Task: estimate the r²SCAN-L result for Hf2Mn3Ga (R-3m) (at 20 GPa).
Answer: DOS within ~0.2 eV of E$_{F}$ 0.822 states/eV per atom

Q: What does r²SCAN+rVV10 give for NiSbSe4 (C2/m)?
A: The DOS within ~0.2 eV of E$_{F}$ is 0.609 states/eV per atom.